Calculated properties

CrNiSe2 [P-3m1] was studied in PBEsol, where its density equals 7.173 g/cm³, its mean NN distance equals 2.488 Å, its unit cell dimension a equals 3.595 Å, its c-axis length equals 5.555 Å and its Cr-site bond length averaged over the 8 nearest neighbours equals 2.583 Å.